First-principles data

HLE17 predicts that B11 AgTi (uniaxially strained by +1.6% along [110]) (remark: doubtful) has a mean Fermi velocity ⟨vF⟩ of 2.583 10⁵ m/s.